Relaxed structures from a DFT study of these cases:
- N on Si's site with added H near the interface of nitrided SiO2 on Si(001)
- N on Si's site near the interface of nitrided SiO2 on Si(001)

They can include metastable forms and reference structures, such as a clean host or a free molecule. Learned potentials proposed many of the starting structures, and made any amorphous part.

A periodic cell (H6N10O79Si168, charge +1, net moment 1 μB), relaxed in r2SCAN:
263
Lattice="12.1738 0 0 0 12.1738 0 0.1774 0.0424 29.7856" pbc="T T T"
O 0.758 5.783 0.137
O 4.866 9.872 0.183
O 7.216 2.616 0.31
Si 10.702 11.746 0.329
Si 1.613 0.311 0.359
Si 8.766 3.071 0.544
Si 4.04 5.411 0.545
O 1.306 3.421 0.629
Si 10.775 7.911 0.601
Si 6.366 10.391 0.606
Si 5.78 1.937 0.65
Si 8.495 7.022 0.733
Si 3.416 9.303 0.723
Si 0.088 6.367 1.557
Si 9.796 1.29 1.744
Si 1.412 2.239 1.755
Si 10.947 9.907 1.827
Si 4.862 3.697 1.906
Si 8.618 4.987 1.894
Si 3.765 7.314 1.888
Si 7.358 8.676 1.919
Si 6.106 0.068 2.009
Si 2.42 10.969 1.973
Si 11.641 1.889 3.111
Si 10.563 5.476 3.097
Si 1.843 6.793 3.132
Si 8.026 0.658 3.224
Si 6.744 4.355 3.205
Si 3.085 3.012 3.253
Si 5.563 7.954 3.254
Si 9.169 9.329 3.267
Si 0.597 10.349 3.261
Si 4.239 11.681 3.304
Si 2.436 4.926 4.505
Si 9.858 7.36 4.466
Si 0.039 0.081 4.55
Si 7.383 2.517 4.562
Si 11.054 3.697 4.55
Si 6.16 6.138 4.621
Si 1.258 8.544 4.603
Si 4.898 9.798 4.584
Si 3.705 1.298 4.7
Si 8.584 11.082 4.687
Si 9.204 3.137 5.929
Si 0.666 4.327 5.933
Si 4.278 5.532 5.9
Si 8.033 6.756 5.901
Si 11.604 7.961 5.933
Si 3.091 9.172 5.949
Si 1.841 0.682 5.968
Si 5.574 1.91 5.97
Si 6.718 10.43 5.951
Si 10.434 11.694 5.99
Si 6.147 0.074 7.328
Si 1.272 2.53 7.328
Si 4.924 3.744 7.311
Si 8.6 4.956 7.335
Si 0.048 6.148 7.309
Si 3.695 7.337 7.314
Si 7.353 8.576 7.267
Si 11.01 9.808 7.285
Si 2.48 11.015 7.29
Si 9.832 1.356 7.354
Si 9.158 9.224 8.619
Si 0.663 10.408 8.636
Si 7.985 0.699 8.661
Si 11.65 1.995 8.745
Si 3.101 3.133 8.678
Si 6.729 4.38 8.694
Si 10.426 5.568 8.707
Si 1.872 6.742 8.685
Si 5.54 7.944 8.663
Si 4.306 11.625 8.656
Si 12.23 0.067 9.981
Si 3.707 1.286 9.999
Si 7.393 2.533 10.008
Si 9.737 7.418 9.996
Si 1.256 8.592 10.008
Si 4.893 9.772 10.008
Si 8.557 11.025 10.006
Si 2.526 4.95 10.093
Si 6.111 6.179 10.141
Si 11.122 3.848 10.173
Si 1.885 0.629 11.336
Si 5.544 1.909 11.324
Si 11.542 8.112 11.308
Si 6.721 10.379 11.349
Si 10.401 11.644 11.328
Si 9.234 3.161 11.367
Si 7.997 6.755 11.447
Si 3.057 9.179 11.394
Si 0.827 4.415 11.624
Si 4.245 5.63 11.556
H 11.842 6.918 12.153
Si 6.079 0.044 12.65
Si 9.856 1.31 12.651
Si 1.371 2.411 12.731
Si 5.034 3.724 12.728
Si 10.93 9.854 12.745
Si 2.415 10.994 12.732
Si 8.775 4.954 12.804
Si 7.265 8.563 12.767
Si 3.412 7.473 12.982
Si 0.931 5.775 13.704
Si 7.969 0.673 13.866
N 1.837 7.333 13.891
Si 3.259 2.94 14.037
Si 11.691 1.808 14.07
Si 6.878 4.293 14.121
Si 9.122 9.173 14.102
Si 0.583 10.395 14.132
Si 4.276 11.536 14.051
Si 10.683 5.449 14.242
Si 5.456 7.966 14.221
Si 1.304 8.447 15.239
Si 2.35 4.649 15.282
Si 8.522 11.125 15.306
Si 3.782 1.169 15.43
Si 7.411 2.365 15.375
Si 9.807 7.285 15.38
Si 6.115 6.031 15.491
Si 12.197 0.024 15.553
Si 11.042 3.507 15.564
Si 4.982 9.884 15.575
Si 4.034 5.756 16.606
Si 5.773 1.281 16.656
Si 9.352 2.359 16.693
Si 7.921 6.955 16.703
Si 3.173 8.854 16.717
Si 6.63 11.227 16.72
Si 10.114 12.135 16.699
Si 1.887 0.848 16.779
Si 0.867 3.713 16.789
Si 11.524 8.004 16.769
H 11.14 9.442 16.757
O 3.623 7.299 16.912
O 7.298 8.493 16.984
O 1.377 2.28 17.416
H 5.599 1.848 18.018
O 0.752 4.815 17.981
O 2.401 12.063 18.003
O 9.025 3.179 18.116
O 4.079 5.082 18.102
N 9.953 11.263 18.225
N 2.957 9.392 18.38
O 0.416 10.475 18.353
N 7.176 10.772 18.374
Si 7.036 9.064 18.497
Si 1.959 10.724 18.803
O 5.54 8.671 18.928
Si 8.425 6.653 18.995
Si 8.483 11.613 19.107
Si 11.239 7.434 19.194
Si 11.209 10.549 19.194
O 8.229 1.045 19.291
O 8.108 8.235 19.41
Si 8.393 2.65 19.516
O 7.186 5.759 19.502
Si 4.051 8.661 19.535
Si 0.849 5.169 19.554
N 9.975 6.182 19.63
Si 3.783 5.511 19.652
O 0.456 6.746 19.712
O 6.91 3.217 19.89
O 3.706 7.114 19.853
N 11 8.981 20.02
O 2.342 4.908 20.101
O 11.881 4.307 20.307
O 1.966 10.945 20.402
O 11.34 11.689 20.362
Si 6.552 4.677 20.51
O 4.952 4.863 20.566
O 8.778 11.105 20.622
Si 10.362 4.776 20.688
N 9.397 3.273 20.795
O 4.042 9.538 20.907
Si 10.107 11.648 21.419
Si 2.942 10.504 21.615
Si 10.77 8.982 21.766
O 7.304 4.965 21.92
O 9.838 0.87 22.093
O 10.462 5.332 22.229
O 9.453 8.17 22.227
Si 9.319 2.376 22.31
O 3.515 11.871 22.26
O 10.533 10.466 22.408
O 12.072 8.441 22.57
O 2.208 9.655 22.766
O 7.852 2.217 23.025
O 5.853 0.48 23.067
O 10.385 2.999 23.338
O 5.427 5.565 23.444
Si 7.029 5.643 23.361
Si 4.311 0.284 23.528
Si 10.972 4.489 23.523
O 7.447 7.202 23.508
O 0.406 4.461 23.605
Si 0.966 9.084 23.609
Si 8.758 8.148 23.702
Si 6.987 1.208 23.972
O 2.88 5.262 23.997
O 3.846 1.741 24.115
O 8.406 9.632 24.292
O 7.758 4.776 24.525
O 0.388 10.269 24.54
O 7.922 0.058 24.568
Si 4.36 5.435 24.62
H 9.668 7.512 24.649
O 1.423 7.9 24.609
Si 1.56 4.652 24.707
O 4.147 11.386 24.733
O 10.344 5.041 24.903
Si 8.745 10.98 25.14
O 10.299 11.439 25.061
O 6.175 1.937 25.215
Si 4.616 2.442 25.394
O 4.655 4.064 25.436
O 1.878 3.297 25.527
O 4.511 6.77 25.524
Si 8.946 4.643 25.626
Si 11.675 10.912 25.713
O 1.092 5.644 25.875
O 5.344 9.383 25.894
Si 0.888 7.216 25.973
Si 4.345 10.65 26.139
O 9.032 3.144 26.241
O 11.49 7.422 26.245
Si 5.248 7.858 26.472
O 0.354 12.054 26.476
O 2.963 10.007 26.717
O 8.382 10.76 26.703
O 8.689 5.649 26.846
O 6.728 7.369 26.819
N 3.768 2.044 26.87
O 11.265 9.879 26.883
Si 2.289 2.939 27.053
O 4.843 11.746 27.248
O 1.681 7.778 27.252
O 9.21 8.198 27.257
Si 10.807 8.41 27.317
O 10.793 1.497 27.466
Si 8.141 7.012 27.486
Si 9.388 2.274 27.567
Si 12.241 0.854 27.739
H 7.263 1.34 27.723
O 1.151 2.031 27.72
Si 2.852 8.745 27.738
N 8.228 1.055 27.843
O 4.281 7.962 27.775
Si 4.206 0.858 28.029
O 2.348 4.248 28.04
Si 8.446 11.556 28.109
O 9.535 3.32 28.822
O 11.34 8.131 28.808
O 9.862 11.347 28.902
O 2.947 0.438 28.97
O 5.339 1.5 28.999
O 7.298 10.864 29.023
O 7.945 6.802 29.068
H 5.139 5.66 29.184
O 2.556 9.207 29.249
N 0.212 0.128 29.339
Si 2.1 4.714 29.589

A periodic cell (H6N10O79Si168, charge +2), relaxed in r2SCAN:
263
Lattice="12.1738 0 0 0 12.1738 0 0.1774 0.0424 29.7856" pbc="T T T"
O 0.758 5.782 0.138
O 4.867 9.855 0.178
O 7.217 2.6 0.319
Si 10.701 11.73 0.33
Si 1.613 0.298 0.361
Si 8.767 3.055 0.551
Si 4.042 5.395 0.551
Si 10.771 7.887 0.594
Si 6.366 10.375 0.607
Si 5.782 1.92 0.662
O 1.295 3.429 0.656
Si 8.492 7 0.73
Si 3.419 9.287 0.721
Si 0.084 6.353 1.557
Si 9.796 1.269 1.737
Si 1.414 2.22 1.748
Si 10.947 9.884 1.812
Si 4.86 3.675 1.903
Si 8.615 4.969 1.891
Si 3.765 7.3 1.879
Si 7.357 8.656 1.907
Si 6.108 0.046 2.005
Si 2.423 10.948 1.967
Si 11.643 1.858 3.105
Si 10.562 5.454 3.095
Si 1.847 6.768 3.126
Si 8.029 0.63 3.221
Si 6.741 4.329 3.206
Si 5.566 7.929 3.247
Si 0.599 10.317 3.247
Si 3.084 2.983 3.251
Si 9.171 9.302 3.254
Si 4.245 11.652 3.303
Si 0.039 0.042 4.532
Si 7.378 2.481 4.55
Si 11.05 3.664 4.532
Si 2.434 4.896 4.487
Si 9.857 7.34 4.451
Si 6.154 6.116 4.607
Si 1.259 8.521 4.587
Si 4.907 9.77 4.575
Si 3.708 1.263 4.689
Si 8.584 11.049 4.672
Si 1.841 0.646 5.949
Si 9.203 3.097 5.91
Si 0.663 4.293 5.914
Si 4.274 5.497 5.885
Si 8.031 6.734 5.882
Si 11.606 7.937 5.918
Si 3.094 9.145 5.932
Si 5.573 1.863 5.969
Si 6.729 10.394 5.952
Si 10.435 11.649 5.973
Si 6.136 0.021 7.335
Si 9.815 1.303 7.321
Si 1.266 2.49 7.296
Si 4.922 3.704 7.286
Si 8.592 4.926 7.29
Si 0.049 6.12 7.277
Si 3.699 7.31 7.283
Si 7.371 8.543 7.268
Si 11.021 9.774 7.28
Si 2.49 10.985 7.273
Si 3.1 3.075 8.647
Si 5.535 7.92 8.64
Si 9.185 9.188 8.638
Si 0.671 10.402 8.624
Si 7.982 0.649 8.651
Si 11.64 1.928 8.694
Si 6.738 4.335 8.656
Si 10.421 5.529 8.657
Si 1.872 6.711 8.651
Si 4.291 11.565 8.679
Si 0.061 0.048 9.986
Si 3.695 1.242 9.998
Si 7.379 2.491 9.977
Si 2.534 4.911 10.031
Si 9.74 7.33 10.013
Si 1.296 8.575 9.979
Si 4.877 9.698 10.042
Si 8.557 10.985 10.012
Si 11.057 3.773 10.074
Si 6.132 6.15 10.07
Si 11.522 8.252 11.215
Si 5.543 1.867 11.302
Si 9.211 3.119 11.338
Si 10.4 11.634 11.324
Si 1.882 0.605 11.362
Si 7.96 6.738 11.443
Si 6.709 10.348 11.352
Si 0.774 4.306 11.457
Si 4.297 5.54 11.47
Si 3.028 9.085 11.483
H 12.176 7.228 12.364
Si 6.09 0.03 12.635
Si 9.846 1.294 12.647
Si 1.35 2.421 12.742
Si 5.041 3.686 12.695
Si 8.68 4.905 12.753
Si 7.255 8.548 12.772
Si 10.929 9.871 12.791
Si 2.421 10.956 12.762
Si 3.512 7.261 12.979
Si 0.432 5.937 13.18
Si 7.966 0.668 13.864
Si 3.2 3.16 14.016
Si 4.268 11.626 14.035
Si 11.683 1.772 14.061
Si 6.847 4.265 14.126
Si 9.1 9.177 14.122
Si 10.503 5.422 14.221
N 1.871 6.643 14.184
Si 0.638 10.26 14.175
Si 5.459 7.96 14.264
Si 2.469 5.075 15.241
Si 8.516 11.141 15.323
Si 3.778 1.31 15.393
Si 7.433 2.36 15.381
Si 9.797 7.305 15.402
Si 1.286 8.244 15.415
Si 11.046 3.514 15.526
Si 6.194 6.033 15.514
Si 4.944 9.953 15.558
Si 12.222 12.162 15.568
Si 1.899 0.956 16.732
Si 5.766 1.314 16.654
Si 9.374 2.375 16.712
Si 0.874 3.948 16.664
Si 4.187 5.855 16.699
H 11.203 9.418 16.744
Si 6.615 11.248 16.728
Si 10.128 12.136 16.713
Si 7.939 6.985 16.752
Si 11.494 7.959 16.843
Si 3.214 8.885 16.767
O 3.844 7.406 17.033
O 7.258 8.502 17.012
O 1.481 2.501 17.173
O 0.767 4.942 17.94
H 5.591 1.884 18.015
O 2.344 12.196 18.007
O 9.036 3.204 18.12
O 4.117 5.116 18.147
N 9.951 11.273 18.233
N 2.963 9.481 18.392
O 0.415 10.519 18.363
N 7.169 10.802 18.373
Si 7.021 9.096 18.527
Si 1.954 10.825 18.804
Si 8.417 6.688 19.043
O 5.535 8.724 18.992
Si 8.478 11.64 19.113
Si 11.21 10.575 19.218
O 8.223 1.074 19.271
Si 11.218 7.453 19.258
O 8.108 8.276 19.429
Si 8.39 2.678 19.523
Si 0.844 5.207 19.542
O 7.159 5.806 19.514
Si 4.034 8.716 19.572
Si 3.783 5.556 19.696
N 9.962 6.207 19.666
O 0.445 6.774 19.753
O 6.908 3.26 19.879
O 3.676 7.163 19.87
N 10.992 9.009 20.042
O 2.334 4.932 20.085
O 11.867 4.309 20.233
O 1.971 11.042 20.397
O 11.328 11.716 20.378
Si 6.55 4.71 20.532
O 4.948 4.908 20.607
O 8.767 11.131 20.624
Si 10.368 4.778 20.697
N 9.392 3.289 20.803
O 4.011 9.593 20.931
Si 10.092 11.671 21.436
Si 2.914 10.572 21.632
Si 10.752 9.002 21.797
O 7.326 4.991 21.923
O 9.817 0.893 22.096
O 10.511 5.332 22.227
O 9.433 8.186 22.235
Si 9.303 2.396 22.329
O 3.496 11.927 22.28
O 10.516 10.49 22.423
O 12.053 8.453 22.585
O 2.159 9.708 22.75
O 7.835 2.24 23.031
O 5.847 0.498 23.082
O 10.379 3.01 23.345
Si 7.038 5.647 23.38
Si 10.995 4.488 23.536
O 5.44 5.531 23.455
O 7.431 7.212 23.517
Si 4.306 0.311 23.554
O 0.427 4.435 23.604
Si 0.954 9.1 23.621
Si 8.739 8.161 23.717
Si 6.982 1.223 23.989
O 2.893 5.247 24.002
O 3.851 1.766 24.144
O 8.395 9.647 24.294
O 7.789 4.781 24.525
O 7.93 0.075 24.565
Si 4.369 5.432 24.634
O 1.441 7.909 24.595
O 0.371 10.268 24.561
Si 1.573 4.643 24.716
H 9.656 7.519 24.653
O 4.14 11.392 24.736
O 10.368 5.049 24.908
O 10.294 11.443 25.078
O 6.181 1.95 25.236
Si 8.738 10.992 25.151
Si 4.623 2.456 25.427
O 1.88 3.296 25.547
O 4.662 4.078 25.476
O 4.52 6.786 25.505
Si 8.97 4.645 25.636
Si 11.668 10.918 25.738
O 1.087 5.651 25.859
O 5.351 9.39 25.89
Si 0.895 7.225 25.96
Si 4.348 10.652 26.142
O 9.052 3.146 26.244
O 11.497 7.45 26.219
Si 5.258 7.865 26.466
O 0.358 12.06 26.483
O 2.968 10.006 26.719
O 8.366 10.763 26.707
O 8.706 5.654 26.849
O 6.737 7.367 26.805
N 3.771 2.046 26.894
O 11.263 9.89 26.912
Si 2.29 2.936 27.073
O 1.689 7.776 27.241
O 4.849 11.747 27.247
O 9.215 8.2 27.256
Si 10.812 8.41 27.318
O 10.797 1.495 27.477
Si 8.146 7.014 27.486
Si 9.393 2.272 27.574
H 7.265 1.345 27.737
O 1.155 2.028 27.743
Si 2.859 8.739 27.735
Si 12.244 0.851 27.754
N 8.229 1.055 27.844
O 4.289 7.959 27.768
Si 4.209 0.849 28.041
O 2.343 4.249 28.052
Si 8.441 11.556 28.116
O 9.534 3.317 28.829
O 11.344 8.097 28.801
O 9.858 11.34 28.903
O 2.949 0.417 28.974
O 5.343 1.483 29.012
O 7.296 10.862 29.028
O 7.94 6.797 29.064
H 5.138 5.641 29.187
O 2.557 9.19 29.247
N 0.212 0.114 29.344
Si 2.099 4.71 29.602

A periodic cell (H6N10O79Si168, charge +1, net moment 1 μB), relaxed in r2SCAN:
263
Lattice="12.1738 0 0 0 12.1738 0 0.1774 0.0424 29.7856" pbc="T T T"
O 0.758 5.765 0.14
O 4.871 9.838 0.167
O 7.224 2.576 0.317
Si 10.7 11.718 0.33
Si 1.616 0.282 0.366
Si 8.771 3.042 0.55
Si 4.047 5.376 0.553
Si 10.776 7.865 0.594
Si 6.367 10.361 0.605
Si 5.789 1.902 0.67
O 1.302 3.41 0.652
Si 8.497 6.978 0.724
Si 3.424 9.267 0.716
Si 0.085 6.331 1.564
Si 9.801 1.253 1.733
Si 1.423 2.201 1.747
Si 10.948 9.864 1.803
Si 4.866 3.656 1.904
Si 8.619 4.95 1.891
Si 3.769 7.283 1.877
Si 7.358 8.633 1.893
Si 6.11 0.025 2.007
Si 2.427 10.925 1.963
Si 11.652 1.83 3.099
Si 10.567 5.427 3.094
Si 1.852 6.743 3.124
Si 8.037 0.605 3.216
Si 3.092 2.959 3.25
Si 6.748 4.305 3.207
Si 5.572 7.906 3.241
Si 9.172 9.272 3.242
Si 0.603 10.287 3.238
Si 4.249 11.625 3.301
Si 9.861 7.315 4.446
Si 0.045 0.009 4.522
Si 7.387 2.452 4.544
Si 11.062 3.634 4.523
Si 2.441 4.871 4.485
Si 6.16 6.094 4.603
Si 1.264 8.494 4.584
Si 4.913 9.744 4.573
Si 3.714 1.235 4.683
Si 8.586 11.015 4.659
Si 1.848 0.61 5.938
Si 9.218 3.063 5.897
Si 0.671 4.262 5.908
Si 4.282 5.469 5.881
Si 8.036 6.709 5.878
Si 11.611 7.905 5.913
Si 3.101 9.116 5.928
Si 5.583 1.825 5.96
Si 6.737 10.364 5.951
Si 10.439 11.604 5.954
Si 9.816 1.252 7.293
Si 1.271 2.45 7.281
Si 4.937 3.667 7.268
Si 8.614 4.894 7.269
Si 0.057 6.089 7.269
Si 3.708 7.282 7.28
Si 7.379 8.516 7.272
Si 11.027 9.74 7.275
Si 2.496 10.954 7.269
Si 6.137 12.16 7.337
Si 7.992 0.611 8.641
Si 3.115 3.025 8.619
Si 6.766 4.292 8.623
Si 1.881 6.676 8.641
Si 5.543 7.888 8.642
Si 9.199 9.149 8.642
Si 0.679 10.365 8.617
Si 11.634 1.868 8.659
Si 10.43 5.502 8.65
Si 4.295 11.518 8.685
Si 3.699 1.203 9.993
Si 7.39 2.456 9.963
Si 11.044 3.702 10.02
Si 2.557 4.859 9.991
Si 6.177 6.096 10.031
Si 9.771 7.304 10.028
Si 1.303 8.545 9.969
Si 8.56 10.951 10.007
Si 0.066 12.183 9.977
Si 4.859 9.65 10.064
Si 5.559 1.82 11.287
Si 9.209 3.105 11.331
Si 0.759 4.214 11.349
Si 11.561 8.212 11.252
Si 6.713 10.308 11.346
Si 10.402 11.608 11.319
Si 1.888 0.554 11.361
Si 4.356 5.477 11.393
Si 7.977 6.71 11.435
Si 3.015 8.995 11.509
H 12.233 7.158 12.313
Si 9.846 1.283 12.633
Si 6.097 12.161 12.632
Si 1.369 2.394 12.724
Si 5.06 3.639 12.67
Si 8.708 4.899 12.769
Si 7.242 8.509 12.77
Si 10.933 9.861 12.801
Si 2.411 10.901 12.77
Si 3.48 7.073 12.92
Si 0.534 5.801 13.056
N 2.092 6.192 13.79
Si 7.97 0.656 13.858
Si 11.661 1.849 14.042
Si 3.252 3.048 14.016
Si 4.275 11.552 14.025
Si 6.839 4.264 14.119
Si 9.091 9.167 14.11
Si 10.578 5.448 14.192
Si 5.417 7.901 14.217
Si 0.576 10.424 14.216
Si 2.527 4.994 15.113
Si 8.53 11.134 15.322
Si 3.782 1.217 15.377
Si 7.421 2.356 15.364
Si 9.818 7.31 15.384
Si 11.039 3.562 15.529
Si 6.163 6.034 15.518
Si 4.936 9.886 15.543
Si 12.177 0.121 15.562
Si 1.067 8.749 15.761
Si 5.766 1.28 16.63
Si 0.911 3.986 16.599
Si 1.889 0.989 16.734
Si 9.353 2.408 16.699
Si 4.112 5.903 16.655
Si 7.937 6.977 16.717
Si 6.615 11.22 16.697
Si 10.108 12.188 16.725
Si 3.15 8.975 16.811
O 3.668 7.433 16.983
Si 11.298 8.152 16.959
O 7.26 8.495 17.002
H 10.599 9.465 17.039
O 1.535 2.555 17.149
O 0.801 4.999 17.87
O 2.288 0.072 18.039
H 5.577 1.847 17.991
O 8.999 3.22 18.119
O 4.08 5.181 18.12
N 9.953 11.374 18.277
O 0.4 10.53 18.416
N 7.179 10.802 18.356
Si 7.03 9.099 18.514
N 3.004 9.561 18.453
Si 1.942 10.865 18.839
Si 8.398 6.688 19.014
O 5.548 8.73 19.002
Si 8.453 11.672 19.119
O 8.16 1.097 19.296
Si 11.156 7.49 19.278
Si 11.187 10.606 19.251
O 8.115 8.278 19.414
Si 8.354 2.698 19.521
Si 0.822 5.245 19.475
O 7.12 5.83 19.482
Si 4.054 8.764 19.6
Si 3.754 5.608 19.669
N 9.925 6.216 19.678
O 0.398 6.802 19.72
O 6.877 3.289 19.882
O 3.666 7.213 19.882
O 11.845 4.323 20.147
O 2.302 4.989 20.059
N 10.952 9.041 20.085
O 1.967 11.077 20.436
O 11.315 11.722 20.438
Si 6.514 4.747 20.509
O 4.914 4.945 20.586
O 8.735 11.149 20.63
Si 10.361 4.784 20.667
N 9.372 3.301 20.798
O 4.038 9.627 20.974
Si 10.052 11.677 21.459
Si 2.92 10.595 21.653
Si 10.725 9.023 21.827
O 7.308 5.032 21.896
O 9.773 0.901 22.114
O 10.549 5.324 22.201
Si 9.282 2.413 22.322
O 9.428 8.174 22.275
O 3.49 11.954 22.305
O 10.451 10.5 22.464
O 12.039 8.486 22.604
O 2.165 9.723 22.77
O 7.819 2.27 23.043
O 5.851 0.506 23.104
O 10.37 3.014 23.336
Si 7.03 5.653 23.366
Si 11.009 4.482 23.514
O 5.437 5.497 23.46
O 7.393 7.225 23.528
Si 4.31 0.325 23.573
O 0.44 4.405 23.598
Si 0.956 9.112 23.629
Si 8.708 8.163 23.741
Si 6.987 1.239 24.002
O 2.896 5.239 24.017
O 3.86 1.781 24.164
O 8.37 9.655 24.306
O 7.809 4.79 24.498
O 7.944 0.095 24.571
Si 4.373 5.425 24.644
O 1.441 7.908 24.59
O 0.378 10.272 24.582
Si 1.572 4.629 24.718
H 9.598 7.515 24.697
O 4.142 11.4 24.75
O 10.386 5.055 24.886
O 10.292 11.434 25.101
Si 8.732 10.998 25.157
O 6.189 1.958 25.258
Si 4.631 2.462 25.45
O 4.663 4.084 25.508
O 4.534 6.789 25.495
O 1.881 3.288 25.558
Si 8.987 4.652 25.612
O 1.069 5.644 25.848
Si 11.67 10.916 25.756
Si 0.892 7.22 25.95
O 5.356 9.391 25.89
Si 4.35 10.648 26.148
O 9.066 3.155 26.233
O 11.496 7.459 26.211
Si 5.268 7.864 26.462
O 0.358 12.065 26.492
O 2.972 9.995 26.719
O 8.351 10.764 26.71
O 8.723 5.664 26.822
O 6.747 7.37 26.805
N 3.775 2.042 26.908
O 11.276 9.889 26.936
Si 2.293 2.932 27.084
O 1.696 7.759 27.231
O 9.221 8.206 27.273
Si 10.82 8.406 27.326
O 4.852 11.739 27.255
O 10.803 1.504 27.481
Si 8.157 7.01 27.481
Si 9.396 2.279 27.567
H 7.269 1.351 27.729
Si 2.863 8.724 27.731
Si 12.245 0.852 27.765
N 8.234 1.059 27.83
O 1.16 2.025 27.757
O 4.296 7.948 27.762
Si 4.21 0.838 28.05
O 2.345 4.25 28.053
Si 8.439 11.561 28.116
O 9.528 3.321 28.824
O 11.36 8.068 28.8
O 9.858 11.341 28.896
O 2.949 0.4 28.974
O 5.346 1.468 29.017
O 7.295 10.869 29.03
O 7.95 6.763 29.054
H 5.136 5.621 29.182
O 2.559 9.169 29.243
N 0.212 0.105 29.347
Si 2.103 4.697 29.608
